{"formula": "F-exchanged Ge(111):H (one H per top Ge atom) with 0.8 H per nm² converted to F", "case": "1.25 nm² cell", "xc": "HSE06//r2SCAN+rVV10", "remark": "r2SCAN+rVV10 missed its lab check on level shifts", "change in the vacuum level from the unmodified surface, with potentials aligned deep in the slab [eV]": 0.32}
{"formula": "a rearranged form of fluorinated wurtzite ZnO(10-10), with F, after replacing 3.0 O per nm² by 2 F each", "case": "1.34 nm² cell", "xc": "HSE06//r2SCAN+rVV10", "remark": "a rebuilt layer, which a real surface needn't reach", "change in the vacuum level from the unmodified surface, with potentials aligned deep in the slab [eV]": 0.43}
{"formula": "initially adsorbate-free p(2×2) buckled-dimer Si0.5Ge0.5(100), bearing 0.8 adsorbed O atoms per nm²", "case": "1.23 nm² cell", "xc": "r2SCAN+rVV10", "remark": "a rebuilt layer, which a real surface needn't reach; one random arrangement of the alloy; this method missed its lab check on level shifts", "change in the vacuum level from the unmodified surface, with potentials aligned deep in the slab [eV]": 0.01}
{"formula": "initially bare (110) surface of rutile SnO2 after exchanging 2.3 oxygen atoms per square nanometer for 2 bromine atoms apiece", "case": "1.29 nm² cell", "xc": "HSE06//r2SCAN+rVV10", "remark": "sensitive to the slab's thickness", "change in the vacuum level from the unmodified surface, with potentials aligned deep in the slab [eV]": 0.06}
{"formula": "bare buckled-dimer Si(100), p(2×2) cell, following nitrogen adsorption to 3.4 × 10¹⁴ cm⁻²", "case": "1.18 nm² cell", "xc": "HSE06//r2SCAN+rVV10", "remark": "a rebuilt layer, which a real surface needn't reach; r2SCAN+rVV10 missed its lab check on level shifts", "change in the vacuum level from the unmodified surface, with potentials aligned deep in the slab [eV]": -0.16}
{"formula": "hydroxylated anatase TiO2(001) with 4.7 × 10¹⁴ terminal OH cm⁻² and 4.7 × 10¹⁴ adsorbed HF cm⁻²", "case": "1.28 nm² cell", "xc": "r2SCAN+rVV10", "remark": "a rebuilt layer, which a real surface needn't reach", "change in the vacuum level from the unmodified surface, with potentials aligned deep in the slab [eV]": -0.79}
{"formula": "reconstructed clean β-Si3N4(0001) surface after adsorption of 4.0 Cl/nm²", "case": "1.50 nm² cell", "xc": "RPBE//r2SCAN+rVV10", "remark": "a rebuilt layer, which a real surface needn't reach", "change in the vacuum level from the unmodified surface, with potentials aligned deep in the slab [eV]": 0.18}
{"formula": "I-covered InP(110) at a coverage of 5.4 I atoms/nm², starting from the clean surface", "case": "1.47 nm² cell", "xc": "RPBE//r2SCAN+rVV10", "remark": "a rebuilt layer, which a real surface needn't reach; r2SCAN+rVV10 missed its lab check on level shifts", "change in the vacuum level from the unmodified surface, with potentials aligned deep in the slab [eV]": 1.01}
{"formula": "structurally rearranged, initially clean (001) face of monoclinic ZrO2 that has adsorbed 2.8 HCl molecules per square nanometer", "case": "1.07 nm² cell", "xc": "RPBE//r2SCAN+rVV10", "remark": "a rebuilt layer, which a real surface needn't reach", "change in the vacuum level from the unmodified surface, with potentials aligned deep in the slab [eV]": 0.07}
{"formula": "initially bare rutile GeO2(110), after replacing 3.7 O per nm² by S", "case": "1.07 nm² cell", "xc": "r2SCAN+rVV10", "remark": "a rebuilt layer, which a real surface needn't reach; sensitive to the slab's thickness", "change in the vacuum level from the unmodified surface, with potentials aligned deep in the slab [eV]": -0.18}
{"formula": "F-covered GaAs(110) at a coverage of 1.5 F atoms/nm², starting from the clean surface", "case": "1.35 nm² cell", "xc": "RPBE//r2SCAN+rVV10", "remark": "a rebuilt layer, which a real surface needn't reach; r2SCAN+rVV10 missed its lab check on level shifts", "change in the vacuum level from the unmodified surface, with potentials aligned deep in the slab [eV]": 0.26}
{"formula": "AlN(10-10) with one OH on each top Al and one H on each top N, after adsorption of 8.6 HCl per nm²", "case": "0.93 nm² cell", "xc": "rev-vdW-DF2//r2SCAN+rVV10", "remark": "a rebuilt layer, which a real surface needn't reach; the starting surface has a lower form", "change in the vacuum level from the unmodified surface, with potentials aligned deep in the slab [eV]": 0.62}
{"formula": "initially clean α-MoO3(010) surface with 5.4 O atoms per nm² each replaced by 2 Cl", "case": "1.29 nm² cell", "xc": "rev-vdW-DF2//r2SCAN+rVV10", "remark": "a rebuilt layer, which a real surface needn't reach; the slab may be too thin", "change in the vacuum level from the unmodified surface, with potentials aligned deep in the slab [eV]": -1.13}
{"formula": "Cu2O(111) slab with 7.3 HBr per nm² adsorbed on its originally bare surface", "case": "1.24 nm² cell", "xc": "RPBE//r2SCAN+rVV10", "remark": "a rebuilt layer, which a real surface needn't reach", "change in the vacuum level from the unmodified surface, with potentials aligned deep in the slab [eV]": 0.20}
{"formula": "initially bare α-quartz SiO2(0001), closed by siloxane bridges, after replacing 0.7 O per nm² by S", "case": "1.44 nm² cell", "xc": "r2SCAN+rVV10", "change in the vacuum level from the unmodified surface, with potentials aligned deep in the slab [eV]": -0.02}
{"formula": "GaN(10-10) with one NH2 on each top Ga and one H on each top N, after adsorption of 4.1 HCl per nm²", "case": "0.99 nm² cell", "xc": "HSE06//r2SCAN+rVV10", "change in the vacuum level from the unmodified surface, with potentials aligned deep in the slab [eV]": 2.52}